Calculated properties

formula & system & functional & CQ(⁶⁹Ga) [MHz] & site spin magnetisation (Voronoi-cell integration) [electrons] \\
\hline
wurtzite GaN & Mo interstitial (Mo_i), charge +3, spin 3/2, about Cs symmetry, nucleus: Ga with 4 N at 1.81 to 2.07 Å and 1 Mo at 2.44 Å, 2.44 Å from the atom with the most spin, mean of 2 alike & DD-PBE0 on HSE06 geometries & -64.7 & 0.029 \\